According to PET-OMAD-S (machine-learned potential), monoclinic CoNi3Si4 (Pm) (+1.5% (010) biaxial strain) has a volume of 11.8 Å^3/atom.